First-principles data

Calculations on HfGaSn2 [I4/mmm, No. 139] with LDA yield a DOS within ~0.4 eV of EF of 0.585 states/eV per atom.

With mTASK, we obtain for TiCo [Pm-3m, No. 221] a DOS within ~0.4 eV of EF of 0.487 states/eV per atom, a DOS spin polarization near EF of 56.00 % and a largest atomic spin magnetic moment of 1.443 Bohr magnetons.

Calculations on HfIn3 [I4/mmm, No. 139] with AM05 yield a DOS within ~0.4 eV of EF of 0.328 states/eV per atom.

Calculations on Ta3Nb3Te2 [R32, No. 155] (superlattice with a 1 + 1 repeat) with LDA yield a DOS within ~0.4 eV of EF of 0.541 states/eV per atom.

Calculations on NaLiTi2S4 [P2/m, No. 10] (superlattice with a 1 + 1 repeat) with HISS yield a DOS within ~0.4 eV of EF of 0.383 states/eV per atom.

With r2SCAN+D3(BJ), we obtain for NbSeS [P3m1] (2 + 2 superlattice) a DOS within ~0.4 eV of EF of 0.529 states/eV per atom.

With HSE12s, we obtain for CV2 [P-3m1] (remark: doubtful: the average over energy may be far from the value at the Fermi level itself, and can even change the other way) a DOS within ~0.4 eV of EF of 0.360 states/eV per atom.

Calculations on HfTiFe4Al2 [P4/nmm, No. 129] (superlattice with a 2 + 2 repeat) with TASK (remark: doubtful) yield a DOS within ~0.4 eV of EF of 0.831 states/eV per atom, a DOS spin polarization near EF of -48.07 % and a largest atomic spin magnetic moment of 2.456 Bohr magnetons.

Calculations on Nb4Cr2IrRh [P4/mmm, No. 123] (superlattice with a 2 + 2 repeat) with GGA-PBEsol yield a DOS within ~0.4 eV of EF of 0.784 states/eV per atom.

With r²SCAN, we obtain for NbAu4Ag [P4/mmm] a DOS within ~0.4 eV of EF of 0.452 states/eV per atom.

With r²SCAN, we obtain for RuInSn [P4/nbm, No. 125] (superlattice with a 2 + 2 repeat) a DOS within ~0.4 eV of EF of 0.522 states/eV per atom.

Calculations on C15 TiCo2 [Fd-3m, No. 227] with MS2 yield a DOS within ~0.4 eV of EF of 1.296 states/eV per atom.